Calculated properties

According to rev-vdW-DF2, the reaction Ti(NH2)CpCl* → TiCp(NH)Cl* + H* on N/Ti-terminated TiN(100) (remark: this method puts whole depositions too far uphill) has a ΔrE for separately adsorbed species of 0.52 eV. At the HSE06-D3(BJ)//r2SCAN+rVV10 level, the reaction In* + 3 F* + 3 HCOOH(g) → In vacancy + In(HCOO)3(g) + 3 HF(g) at a top In atom (originally bonded to 6 F) on (01-12)-oriented InF3 surface (in-plane supercell area: 1.17 nm2) (remark: r2SCAN+rVV10 missed its lab check on which materials etch) shows a ΔE_overall per atom removed of 3.48 eV. At the PBEsol ΔSCF on r2SCAN+rVV10 geometries level, a surface Ir atom (bonded to 9 Ir, and to O of the adsorbate; 1.2 Å below the adsorbate-free surface's top heavy atom; one of 2 alike) beside reacted O3 (split into O2 (on Ir) and O (on Ir)) on Ir(111) surface with a 1/4 ML (2×2) oxygen overlayer in fcc hollow sites (θ = 0.98 nm⁻²) (remark: other products may be lower) shows an Ir 4f7/2 core-level binding energy relative to EF (calibrated against one experimental peak) of 60.50 eV and a ΔBE(Ir 4f7/2) vs. the substrate peak of -0.31 eV. According to RPBE//rev-vdW-DF2, adsorbed TaI4 on ε-TaN(10-11) (N termination) (remark: the same calculation in rev-vdW-DF2 missed its lab check; some starts fell apart, so it may be short-lived) has a binding energy to the surface (negative if bound) of -3.37 eV and a formation energy, ΔE_form, using solid Ta, HI gas and H2 gas as references of -5.54 eV. According to LAK ΔSCF on r2SCAN geometries, a Zn atom (with a share of the trapped electrons; neighbours O at 1.92, 1.93 and 2.37 Å; nearest metal Ga at 2.41 Å; 1.9 Å from the defect) at an O vacancy (charge 0; the missing O was bonded to 2 Ga and 1 Zn; nearest metals Ga at 1.7 Å, Ga at 1.8 Å, Zn at 1.9 Å, Zn at 2.9 Å and Zn at 3.6 Å) in low-density a-InGaZnO4 (ρ = 5.24 g/cm³) (remark: not checked against measurements; a learned potential made the glass) has an EB(Zn 2p) − ⟨EB(Zn 2p, defect-free film)⟩ of -0.22 eV. At the HSE06 level, Ir on Si's site in alpha-quartz SiO2 [P3221] (charge -3, spin 1, about C1 symmetry, nucleus: O with 1 Si at 1.69 Å and 1 Ir at 1.91 Å, part of the defect, 1.91 Å from the atom with the most spin) (remark: the ground state is unsure) shows a principal component of A(¹⁷O) with the smallest absolute value of 3.66 MHz, an oxygen-17 hyperfine interaction tensor eigenvalue with the middle absolute value of 7.48 MHz, a ¹⁷O principal hyperfine coupling constant (largest in magnitude) of -38.0 MHz and a core-polarization contribution to the ¹⁷O isotropic hyperfine coupling constant of 12.7 MHz. At the r2SCAN+rVV10 level, the etch step (*N)2SiF2 + HF(g) + H2O(g) → (*N)SiF3 + *NH + H2O(g) (HF breaking the Si-N back bond, with H2O as the proton's relay; once the site has reacted with 1 HF) on amorphous Si3N4 with 4.3 NH2 and 4.3 NH per nm² (at the Si that starts bonded to F at 1.59, F at 1.61, N at 1.73 and N at 1.75 Å, whose 1.73 Å bond breaks, 1.16 nm² cell) (remark: not checked against measurements; one patch of a glass that a learned potential made; one site of one small amorphous model; the surface is metastable, as it has a lower form) shows a co-adsorption energy of the two reactant molecules (negative if bound) of -1.15 eV and an E(separated products) − E(separated reactants) at the best site found of -1.44 eV. According to r2SCAN+rVV10, monoclinic (P21/c) Hf0.5Zr0.5O2 with Lu on 6.25% of the cation sites and compensating vacancies on 1.56% of the O sites (clamped to the polar phase's (111) plane at 0% biaxial strain, in its own lowest orientation, one quasi-random Hf15Zr15Lu2O63 cell) (remark: not checked against measurements; the monoclinic phase is strongly distorted) has a shortest pseudocubic lattice parameter of 5.086 Å, an intermediate axis length of the pseudocubic unit cell of 5.189 Å and a longest pseudocubic lattice constant of 5.384 Å. According to r²SCAN, the F_O substitution in the W(110)/amorphous HfO2/W(110) sandwich containing 6.2 extra O per nm² (interface #1, 9.5 Å from the electrode's outermost atomic layer, in amorphous HfO2, CN = 4 (Hf), 8.8×10¹³/cm²) (remark: one site in one model; the charge is unsure) has a q at EF of the electrode of 1 e. According to r2SCAN-D4/SMD//B3LYP-D4, the aqueous reaction H2O2 + Si(OH)3(AsH2) → H2O + Si(OH)3(OAsH2) (undissociated molecules at 1 mol/L in pure water, no explicit solvent) (remark: checked against only a few measurements) has a reaction Gibbs energy ΔrG at 25 °C of -385.4 kJ/mol. At the LAK with a full core hole on r2SCAN geometries level, an O atom (of a hydroxyl; neighbours Ga at 1.91 Å (which has 5 O), Zn at 2.08 Å (5 O); H at 0.971 Å; 0.97 Å from the defect) at interstitial H (charge +1; as a hydroxyl; nearest metals Ga at 2.4 Å, Zn at 2.5 Å, Ga at 2.5 Å, Ga at 2.8 Å and In at 2.9 Å) in amorphous phase of In-Ga-Zn-O with 2:2:1 cation stoichiometry (broadening = 1 eV, energy calibrated to expt. ZnO peak) (remark: such values missed their lab check; a learned potential made the glass; includes a lasting rearrangement of the glass) shows an E_onset (O K-edge, σ = 0.25 Mb) of 533.94 eV, a centre of gravity of the oxygen K-edge X-ray absorption spectrum over 528–548 eV of 539.80 eV, an E_peak (O K-edge XAS, peak 1 of 2) of 536.1 eV and a position of the 2nd of 2 oxygen K-edge absorption peaks of 543.1 eV. According to RPBE//rev-vdW-DF2, the reaction of adsorbed NH with adsorbed O to form adsorbed OH and adsorbed N on molybdenum (321) has an activation energy Ea (reference: reactants adsorbed separately) of 0.94 eV.